First-principles data

Within HSE06 (relaxed in HSE06), O interstitial in amorphous In-Zn-O (In:Zn = 2:1) (remark: a learned potential made the glass; not checked against measurements, and a related check on crystals missed) is found to have a standard deviation of the (0/-2) charge transition level over sites of 0.18 eV and a standard deviation of the (-1/-2) charge transition level over sites of 0.22 eV.
interstitial O in a non-crystalline In-Ga-Zn mixed oxide (In:Ga:Zn = 4:2:3 by moles of metal) was studied in HSE06 (relaxed in HSE06) (remark: a learned potential made the glass; not checked against measurements, and a related check on crystals missed), where its standard deviation of the (-1/-2) charge transition level over sites equals 0.22 eV and its σ[ε(-1/-2) − E_V] over sites equals 0.24 eV.
H_O (one H on an O site) in amorphous Ga-Sn-Zn oxide with Ga:Sn:Zn = 1:2:4 was studied in HSE (remark: a learned potential made the glass; not checked against measurements; the RPA puts such levels lower in energy; some of its traps are shallow in r2SCAN, and may ionise in a larger cell; at some sites another trap is over 1 eV lower), where its standard deviation of the (+1/-1) charge transition level over sites equals 0.23 eV and its std. dev. of ε(+1/-1) across sites, each charge state taken after any hop to lower energy equals 0.28 eV.
Within HSE06 (relaxed in HSE06), Cl on O's site in amorphous In-Ga-Zn oxide (In:Ga:Zn = 1:4:1) (remark: a learned potential made the glass; not checked against measurements; some of its traps are shallow in r2SCAN, and may ionise in a larger cell) is found to have a standard deviation of the (+1/-1) charge transition level over sites of 0.29 eV.
interstitial H in a non-crystalline In-Al-Zn mixed oxide (In:Al:Zn = 3:1:2 by moles of metal) was studied in HISS (remark: a learned potential made the glass; not checked against measurements; some of its traps are shallow in r2SCAN, and may ionise in a larger cell), where its standard deviation of the (+1/-1) charge transition level over sites equals 0.25 eV and its std. dev. of ε(+1/-1) across sites, each charge state taken after any hop to lower energy equals 0.22 eV.
Within HSE06 (relaxed in HSE06), interstitial H in amorphous Ga-Sn oxide (Ga:Sn = 1:1) (remark: a learned potential made the glass; not checked against measurements; the RPA puts such levels lower in energy; some of its traps are shallow in r2SCAN, and may ionise in a larger cell) is found to have a standard deviation of the (+1/-1) charge transition level over sites of 0.17 eV and a std. dev. of ε(+1/-1) across sites, each charge state taken after any hop to lower energy of 0.18 eV.
V_O in a-In-Ga-Zn-O (In:Ga:Zn = 3:2:1) was studied in r²SCAN (remark: a learned potential made the glass; not checked against measurements; the RPA puts such levels lower in energy; some of its traps are shallow in r2SCAN, and may ionise in a larger cell; at some sites another trap is over 1 eV lower), where its std. dev. of ε(+2/0) across sites, each charge state taken after any hop to lower energy equals 0.25 eV.
Within HSE06 (relaxed in HSE06), an H-occupied O vacancy in amorphous In-W oxide with In:W = 5:1 (remark: a learned potential made the glass; not checked against measurements; the RPA puts such levels lower in energy; single trapped electrons weren't searched, and may be lower in hybrids; some of its traps are shallow in r2SCAN, and may ionise in a larger cell) is found to have a standard deviation of the (+1/-1) charge transition level over sites of 0.19 eV.